Relaxed structures from a DFT study of Fe on Ga's site at the As core of the perfect 60° dislocation in GaAs (F-43m)

They can include metastable forms and reference structures, such as a clean host or a free molecule. Learned potentials proposed many of the starting structures, and made any amorphous part.

The defect in the dipole's cell (As288FeGa287, charge -1, net moment 4 μB), relaxed in r2SCAN:
576
Lattice="18.9511 -19.7375 -0.8986 22.6495 19.7375 0.508 0 0 16.0337" pbc="T T T"
As 24.823 -0.432 -0.227
As 23.017 -3.709 0.014
Ga 18.337 -2.878 -0.001
Ga 25.322 -2.869 0.016
Ga 23.184 -6.173 0.142
As 16.102 -3.754 0.088
As 20.637 -16.861 0.21
Ga 23.018 -16.029 0.206
As 23.193 -13.561 0.235
As 25.611 -10.278 0.231
Ga 20.933 -9.454 0.222
As 20.877 -6.993 0.163
As 27.958 -6.917 0.207
Ga 16.271 -6.191 0.223
As 30.336 -3.433 0.19
Ga 16.123 -16.034 0.269
As 16.278 -13.58 0.327
Ga 25.564 -12.775 0.251
Ga 18.584 -12.741 0.266
As 18.627 -10.286 0.267
Ga 27.958 -9.438 0.271
Ga 30.3 -5.991 0.273
Ga 14.072 -9.477 0.386
As 14.015 -7.057 0.39
Ga 11.646 -3.005 0.413
As 11.145 -0.633 0.369
As 11.787 -10.285 0.512
Ga 32.873 -2.736 0.495
Ga 9.476 -6.362 0.622
As 7.162 -7.046 0.726
As 9.473 -3.982 0.746
As 40.42 -0.437 0.664
As 33.498 -0.314 0.738
Ga 35.91 0.447 0.695
As 36.46 2.87 0.839
Ga 5.163 -2.856 0.877
Ga 1.193 0.441 1.048
Ga 32.14 3.975 1.009
Ga 34.447 7.047 0.962
As 5.69 -0.445 1.071
Ga 8.101 0.353 1.063
As 8.796 2.732 1.129
As 29.904 3.114 1.146
As 32.133 6.363 1.062
Ga 27.562 7.078 1.242
Ga 29.814 10.285 1.165
Fe 11.286 3.418 1.29
As 11.309 5.955 1.253
Ga 13.611 6.91 1.326
As 13.656 9.441 1.276
As 27.523 9.498 1.259
Ga 15.994 10.269 1.349
Ga 25.328 13.589 1.341
Ga 25.445 3.745 1.414
As 18.403 6.15 1.408
As 25.314 6.19 1.354
Ga 20.705 6.981 1.404
As 20.667 9.443 1.377
Ga 22.97 10.281 1.352
As 23.025 12.738 1.381
As 16.061 12.76 1.355
Ga 18.42 13.557 1.398
As 25.497 16.039 1.421
As 14.44 -0.542 1.548
As 16.255 2.836 1.466
As 23.212 2.861 1.506
Ga 18.549 3.682 1.494
As 18.617 16.022 1.459
Ga 20.992 16.864 1.467
Ga 16.667 0.39 1.667
Ga 23.618 0.422 1.734
As 21.365 -0.441 1.752
As 28.272 -0.356 1.773
As 19.521 -3.717 2.026
Ga 21.795 -2.881 1.988
As 26.604 -3.655 2.065
Ga 14.932 -2.918 2.072
Ga 28.949 -2.77 2.123
Ga 30.268 0.903 2.058
Ga 19.534 -16.023 2.223
Ga 22.045 -12.737 2.24
As 22.097 -10.27 2.229
Ga 24.43 -9.457 2.224
As 17.424 -7.014 2.227
As 24.392 -6.978 2.162
Ga 19.702 -6.171 2.159
Ga 26.718 -6.136 2.188
As 17.197 -16.883 2.26
As 19.712 -13.565 2.263
Ga 15.184 -12.727 2.346
As 29.115 -10.311 2.298
Ga 17.488 -9.459 2.276
As 31.475 -6.885 2.308
As 15.202 -10.293 2.375
Ga 12.872 -6.258 2.411
As 12.751 -3.848 2.395
Ga 10.641 -9.516 2.54
Ga 33.851 -6.121 2.454
As 34.012 -3.635 2.506
As 10.615 -7.119 2.598
Ga 36.448 -2.861 2.57
As 36.965 -0.43 2.688
Ga 39.349 0.422 2.678
Ga 6.075 -6.202 2.755
Ga 8.463 -3.082 2.791
Ga 32.568 0.735 2.787
As 6.16 -3.773 2.854
Ga 35.463 3.793 2.863
As 35.542 6.215 2.944
As 2.261 -0.416 3.047
As 33.172 3.09 2.982
As 9.053 -0.717 3.077
Ga 4.64 0.438 3.076
As 5.184 2.863 3.112
Ga 7.636 3.606 3.111
Ga 30.997 7.12 3.09
As 30.966 9.521 3.147
Ga 28.761 3.907 3.167
As 7.768 6.106 3.159
As 28.719 6.314 3.229
Ga 10.159 6.893 3.2
As 12.695 2.702 3.263
As 14.874 6.112 3.347
As 24.112 9.458 3.349
Ga 12.484 10.317 3.256
Ga 26.393 10.309 3.279
As 26.426 12.744 3.328
Ga 13.171 0.274 3.445
As 26.599 2.916 3.424
Ga 14.981 3.616 3.439
As 21.882 6.161 3.413
Ga 17.193 6.96 3.396
Ga 24.159 7.009 3.362
As 17.177 9.442 3.361
Ga 19.503 10.262 3.381
As 19.569 12.729 3.399
Ga 21.897 13.564 3.395
Ga 24.428 16.89 3.441
As 19.769 2.858 3.523
Ga 22.039 3.704 3.494
As 22.093 16.022 3.461
As 17.9 -0.447 3.72
Ga 20.157 0.411 3.715
Ga 27.042 0.499 3.725
As 24.823 -0.432 3.782
As 23.017 -3.709 4.022
Ga 18.336 -2.877 4.007
Ga 25.321 -2.869 4.025
As 16.101 -3.753 4.093
As 20.637 -16.861 4.222
Ga 23.017 -16.027 4.218
As 23.193 -13.56 4.245
As 25.611 -10.278 4.24
Ga 20.933 -9.454 4.23
As 20.877 -6.993 4.172
As 27.958 -6.917 4.218
Ga 16.27 -6.191 4.23
Ga 23.184 -6.173 4.151
As 30.336 -3.434 4.199
Ga 16.122 -16.034 4.278
As 16.278 -13.58 4.336
Ga 25.564 -12.774 4.253
Ga 18.584 -12.741 4.274
As 18.627 -10.285 4.275
Ga 27.956 -9.439 4.28
Ga 30.3 -5.993 4.281
Ga 14.072 -9.476 4.394
As 14.014 -7.055 4.397
Ga 11.647 -3.008 4.419
As 11.149 -0.636 4.376
As 11.787 -10.285 4.52
Ga 32.873 -2.737 4.503
Ga 9.476 -6.361 4.629
As 7.163 -7.046 4.734
As 40.421 -0.437 4.674
As 33.498 -0.314 4.746
Ga 35.91 0.447 4.704
As 9.473 -3.981 4.751
As 36.459 2.87 4.848
Ga 5.171 -2.852 4.883
Ga 32.139 3.975 5.018
Ga 34.446 7.048 4.97
As 5.712 -0.439 5.077
Ga 8.147 0.339 5.063
Ga 1.193 0.441 5.058
As 8.829 2.748 5.127
As 32.133 6.363 5.07
As 29.904 3.114 5.154
Ga 11.397 3.435 5.235
As 11.318 5.996 5.245
Ga 29.815 10.285 5.174
Ga 13.65 6.912 5.327
Ga 27.562 7.078 5.251
As 13.656 9.441 5.282
As 27.523 9.498 5.267
Ga 25.331 13.591 5.349
Ga 25.445 3.745 5.422
As 18.404 6.151 5.415
As 25.314 6.19 5.363
Ga 20.707 6.982 5.412
As 20.668 9.444 5.385
Ga 15.997 10.268 5.356
Ga 22.971 10.282 5.361
As 23.026 12.739 5.389
As 16.061 12.759 5.363
Ga 18.42 13.556 5.406
As 25.503 16.042 5.428
As 16.269 2.832 5.478
As 23.212 2.862 5.514
Ga 18.561 3.684 5.506
As 18.617 16.021 5.468
Ga 20.992 16.864 5.476
As 14.456 -0.549 5.561
Ga 16.681 0.386 5.682
Ga 23.619 0.422 5.742
As 21.366 -0.441 5.76
As 28.273 -0.357 5.781
As 19.521 -3.717 6.033
Ga 21.796 -2.882 5.996
As 26.604 -3.656 6.074
Ga 14.937 -2.927 6.083
Ga 28.948 -2.771 6.131
Ga 30.268 0.903 6.067
Ga 19.534 -16.023 6.233
Ga 22.046 -12.736 6.249
As 22.097 -10.27 6.238
Ga 24.429 -9.458 6.233
As 17.423 -7.013 6.235
As 24.392 -6.979 6.171
Ga 19.702 -6.171 6.167
Ga 26.718 -6.137 6.197
As 17.197 -16.883 6.27
As 19.713 -13.565 6.271
As 29.12 -10.325 6.302
Ga 17.487 -9.458 6.284
As 31.475 -6.889 6.317
Ga 15.184 -12.726 6.354
As 15.202 -10.293 6.383
Ga 12.872 -6.259 6.419
As 12.752 -3.848 6.404
Ga 10.641 -9.515 6.548
Ga 33.851 -6.123 6.462
As 34.011 -3.636 6.514
As 10.614 -7.118 6.606
Ga 36.447 -2.862 6.579
As 36.965 -0.431 6.696
Ga 39.348 0.422 6.687
Ga 6.075 -6.202 6.763
Ga 8.464 -3.088 6.798
Ga 32.568 0.735 6.794
As 6.16 -3.772 6.862
Ga 35.462 3.793 6.871
As 33.171 3.09 6.99
As 35.541 6.215 6.953
As 9.054 -0.723 7.094
As 2.27 -0.415 7.054
Ga 4.653 0.437 7.08
As 5.208 2.863 7.112
Ga 7.668 3.613 7.133
Ga 30.997 7.12 7.098
Ga 28.762 3.907 7.176
As 7.766 6.107 7.168
As 28.719 6.314 7.237
Ga 10.151 6.876 7.234
As 30.966 9.521 7.155
As 12.674 2.704 7.317
Ga 12.488 10.312 7.265
Ga 26.393 10.309 7.288
As 26.426 12.744 7.337
Ga 13.155 0.238 7.438
As 26.599 2.916 7.432
Ga 14.995 3.629 7.433
As 14.879 6.118 7.362
As 21.882 6.161 7.421
Ga 17.203 6.961 7.406
Ga 24.16 7.009 7.371
As 17.177 9.442 7.37
As 24.112 9.458 7.357
Ga 19.505 10.262 7.389
As 19.569 12.729 7.407
Ga 21.898 13.565 7.404
Ga 24.432 16.891 7.448
As 19.773 2.857 7.534
Ga 22.042 3.704 7.504
As 22.095 16.023 7.469
As 17.905 -0.448 7.733
Ga 20.162 0.41 7.725
Ga 27.043 0.499 7.733
As 24.824 -0.432 7.79
As 23.018 -3.71 8.03
Ga 18.339 -2.88 8.017
Ga 25.322 -2.869 8.033
As 16.104 -3.755 8.105
As 20.646 -16.86 8.226
Ga 23.032 -16.029 8.222
As 25.611 -10.28 8.248
Ga 20.932 -9.454 8.239
As 20.877 -6.993 8.18
As 27.959 -6.924 8.225
Ga 16.271 -6.193 8.24
Ga 23.184 -6.174 8.159
As 30.336 -3.436 8.207
Ga 16.12 -16.034 8.285
As 16.277 -13.58 8.344
As 23.195 -13.561 8.252
Ga 25.565 -12.774 8.269
Ga 18.583 -12.74 8.282
As 18.627 -10.285 8.283
Ga 27.959 -9.449 8.289
Ga 30.3 -5.995 8.29
Ga 14.072 -9.476 8.403
As 14.014 -7.056 8.406
Ga 11.647 -3.016 8.431
As 11.142 -0.643 8.398
As 11.787 -10.285 8.529
Ga 32.872 -2.738 8.512
Ga 9.476 -6.364 8.638
As 7.162 -7.046 8.743
As 40.424 -0.436 8.681
Ga 35.908 0.447 8.712
As 9.471 -3.982 8.762
As 33.497 -0.315 8.755
Ga 5.172 -2.853 8.893
As 36.458 2.87 8.856
Ga 32.139 3.975 9.026
Ga 34.446 7.048 8.979
As 5.711 -0.438 9.088
Ga 8.144 0.331 9.081
Ga 1.198 0.442 9.064
As 32.132 6.363 9.078
As 8.827 2.744 9.155
As 29.904 3.114 9.163
Ga 29.815 10.285 9.182
Ga 11.37 3.443 9.289
As 11.318 5.997 9.271
Ga 13.654 6.914 9.346
Ga 27.562 7.078 9.259
As 13.657 9.44 9.293
As 27.523 9.498 9.276
Ga 25.448 3.745 9.431
As 18.405 6.151 9.426
As 25.314 6.19 9.371
Ga 20.709 6.981 9.421
As 20.668 9.444 9.394
Ga 15.999 10.267 9.366
Ga 22.971 10.282 9.369
As 23.026 12.739 9.398
As 16.061 12.759 9.371
Ga 18.421 13.556 9.414
Ga 25.331 13.591 9.358
As 25.503 16.042 9.437
As 16.257 2.832 9.484
As 23.216 2.861 9.523
Ga 18.556 3.684 9.511
As 18.618 16.021 9.476
Ga 20.993 16.864 9.483
As 14.449 -0.544 9.567
Ga 16.678 0.384 9.688
As 21.369 -0.442 9.77
As 28.273 -0.357 9.79
Ga 23.622 0.422 9.751
As 19.524 -3.719 10.043
Ga 21.798 -2.883 10.005
As 26.605 -3.656 10.081
Ga 14.936 -2.928 10.091
Ga 28.949 -2.771 10.139
Ga 30.268 0.903 10.075
Ga 19.534 -16.023 10.236
As 22.097 -10.27 10.245
Ga 24.429 -9.458 10.243
As 17.425 -7.016 10.243
As 24.392 -6.98 10.179
Ga 19.703 -6.172 10.176
Ga 26.718 -6.138 10.203
As 17.197 -16.883 10.274
As 19.712 -13.564 10.278
Ga 22.046 -12.736 10.257
As 29.12 -10.325 10.315
Ga 17.488 -9.46 10.292
As 31.475 -6.889 10.325
Ga 15.184 -12.727 10.363
As 15.202 -10.293 10.392
Ga 12.873 -6.261 10.429
As 12.752 -3.85 10.416
Ga 33.851 -6.123 10.471
As 34.011 -3.636 10.522
Ga 10.641 -9.516 10.557
As 10.615 -7.119 10.615
Ga 36.447 -2.862 10.586
As 36.965 -0.431 10.704
Ga 39.348 0.422 10.693
Ga 6.074 -6.203 10.772
Ga 8.463 -3.09 10.81
Ga 32.567 0.735 10.803
As 6.159 -3.773 10.873
Ga 35.462 3.793 10.88
As 33.171 3.09 10.999
As 35.541 6.215 10.961
As 9.047 -0.724 11.114
As 2.269 -0.415 11.062
Ga 4.652 0.437 11.092
As 5.207 2.863 11.124
Ga 30.997 7.12 11.107
Ga 7.667 3.613 11.165
Ga 28.762 3.907 11.185
As 7.766 6.107 11.182
As 28.719 6.314 11.246
As 30.966 9.521 11.164
As 12.672 2.703 11.341
Ga 10.151 6.875 11.265
Ga 12.488 10.312 11.279
Ga 26.393 10.309 11.296
As 26.425 12.744 11.346
As 26.6 2.916 11.441
Ga 14.993 3.628 11.449
As 14.878 6.118 11.377
As 21.882 6.161 11.431
Ga 17.203 6.961 11.417
Ga 24.16 7.009 11.38
As 17.177 9.442 11.38
As 24.112 9.458 11.366
Ga 19.504 10.262 11.398
As 19.569 12.729 11.416
Ga 21.898 13.565 11.412
Ga 13.157 0.235 11.455
As 19.773 2.857 11.539
Ga 22.042 3.704 11.51
As 22.095 16.023 11.477
Ga 24.432 16.891 11.457
As 17.905 -0.449 11.739
Ga 20.162 0.41 11.731
Ga 27.043 0.499 11.742
As 24.825 -0.432 11.799
As 23.018 -3.71 12.039
Ga 18.339 -2.881 12.024
Ga 25.322 -2.87 12.041
As 16.105 -3.758 12.11
As 20.636 -16.861 12.231
Ga 23.016 -16.027 12.226
Ga 20.933 -9.455 12.248
As 20.878 -6.994 12.189
As 27.958 -6.919 12.231
Ga 16.273 -6.195 12.247
Ga 23.185 -6.174 12.167
As 30.336 -3.434 12.215
Ga 16.122 -16.034 12.293
As 23.193 -13.56 12.26
Ga 25.565 -12.774 12.286
Ga 18.584 -12.741 12.29
As 18.627 -10.286 12.292
As 25.611 -10.279 12.257
Ga 27.957 -9.441 12.299
Ga 30.3 -5.993 12.298
As 16.278 -13.58 12.352
Ga 14.072 -9.477 12.411
As 14.015 -7.057 12.415
Ga 11.647 -3.017 12.443
As 11.141 -0.644 12.41
As 11.787 -10.285 12.537
Ga 32.873 -2.737 12.52
Ga 9.475 -6.364 12.648
As 40.42 -0.437 12.688
Ga 35.91 0.447 12.72
As 7.162 -7.047 12.752
As 9.47 -3.983 12.773
As 33.498 -0.314 12.763
Ga 5.17 -2.852 12.903
As 36.459 2.87 12.863
Ga 32.139 3.975 13.035
Ga 34.446 7.048 12.987
As 5.71 -0.439 13.099
Ga 8.142 0.34 13.1
Ga 1.193 0.441 13.07
As 32.133 6.363 13.087
As 8.828 2.747 13.18
As 29.904 3.114 13.172
Ga 29.814 10.285 13.191
Ga 11.399 3.43 13.347
As 11.317 5.993 13.295
Ga 27.562 7.078 13.268
As 13.655 9.441 13.304
As 27.523 9.497 13.284
Ga 25.446 3.745 13.439
As 18.404 6.151 13.436
As 25.314 6.19 13.38
Ga 13.649 6.912 13.363
Ga 20.707 6.982 13.43
As 20.667 9.444 13.403
Ga 15.997 10.268 13.376
Ga 22.971 10.282 13.378
As 23.026 12.739 13.407
As 16.061 12.759 13.38
Ga 18.42 13.556 13.423
Ga 25.33 13.591 13.367
As 25.502 16.042 13.446
As 16.266 2.833 13.492
As 23.213 2.861 13.531
Ga 18.559 3.684 13.516
As 18.617 16.021 13.484
Ga 20.992 16.864 13.491
As 14.454 -0.553 13.574
Ga 16.677 0.386 13.693
As 21.366 -0.441 13.778
As 28.273 -0.356 13.799
Ga 23.62 0.422 13.759
Ga 21.797 -2.882 14.013
As 19.522 -3.718 14.051
As 26.605 -3.655 14.09
Ga 14.937 -2.931 14.096
Ga 28.949 -2.77 14.148
Ga 30.268 0.903 14.083
Ga 19.534 -16.023 14.246
As 24.392 -6.979 14.187
Ga 19.702 -6.172 14.185
Ga 26.718 -6.136 14.212
As 17.197 -16.883 14.284
As 19.712 -13.565 14.287
Ga 22.045 -12.738 14.266
As 22.097 -10.27 14.254
As 29.116 -10.315 14.318
Ga 17.488 -9.459 14.301
Ga 24.43 -9.457 14.252
As 17.424 -7.014 14.253
As 31.475 -6.886 14.333
Ga 15.184 -12.727 14.371
As 15.202 -10.294 14.4
Ga 12.873 -6.261 14.437
As 12.753 -3.851 14.425
Ga 33.851 -6.122 14.48
As 34.012 -3.635 14.531
Ga 10.641 -9.516 14.565
As 10.615 -7.12 14.624
Ga 36.448 -2.861 14.595
As 36.965 -0.43 14.712
Ga 39.348 0.422 14.702
Ga 6.074 -6.204 14.78
Ga 8.46 -3.087 14.82
Ga 32.568 0.735 14.811
As 6.157 -3.775 14.882
Ga 35.464 3.793 14.888
As 33.172 3.09 15.007
As 35.542 6.214 14.969
As 9.039 -0.723 15.129
As 2.261 -0.416 15.069
Ga 4.64 0.438 15.097
As 5.182 2.863 15.124
Ga 30.997 7.12 15.115
Ga 7.63 3.603 15.182
Ga 28.761 3.907 15.193
As 7.769 6.104 15.19
As 30.966 9.521 15.172
As 28.719 6.314 15.254
Ga 10.161 6.888 15.298
Ga 12.484 10.316 15.288
Ga 26.392 10.308 15.305
Ga 13.157 0.272 15.44
As 12.672 2.71 15.409
As 26.599 2.916 15.449
Ga 14.971 3.618 15.442
As 14.873 6.115 15.389
As 21.882 6.161 15.439
Ga 17.193 6.961 15.426
Ga 24.159 7.008 15.388
As 17.177 9.442 15.389
As 24.112 9.457 15.374
Ga 19.503 10.262 15.407
As 19.569 12.729 15.424
As 26.425 12.743 15.354
Ga 21.897 13.564 15.42
As 19.769 2.858 15.549
Ga 22.039 3.704 15.52
As 22.093 16.022 15.485
Ga 24.428 16.89 15.465
As 17.901 -0.446 15.748
Ga 20.157 0.411 15.74
Ga 27.042 0.499 15.75
